* LiTaIrAl (F-43m): HSE06 hybrid DFT calculated band gap 1.08 eV
* InBi3Se3Te3 (R3m): r2SCAN+D3(BJ) calculated band gap 0.62 eV
* YGaSe2 (Pm): HSE06 hybrid DFT calculated band gap 0.86 eV
* ordered Hg0.4Zn0.6S0.4Se0.6 (R3m), in the unit cell of Cd2Zn3S2Se3: r2SCAN+rVV10 calculated band gap 0.35 eV
* ZrNiZnAl (P-3m1): r2SCAN+rVV10 calculated band gap 0.00 eV
* CaBi2TiO6 (R3): DD-r2SCANH+SOC calculated band gap 4.07 eV
* ordered MgSe0.5Te0.5 (P3m1): PBE0 calculated band gap 3.28 eV
* MgLiCsO2 (C2/m): HISS calculated band gap 6.03 eV